{"formula": "α-quartz SiO2(10-10) with 7.6 vicinal silanols per 100 Å²", "case": "etch step (*O)SiF3 + HF(g) + HF(g) → *OH + HF(g) + SiF4(g) (HF breaking the last Si-O back bond, with a second HF as the proton's relay; once the site has reacted with 2 HF), 1.31 nm² surface cell", "xc": "r²SCAN+rVV10", "r(O–H) (newly formed bond, product) [Å]": 0.97}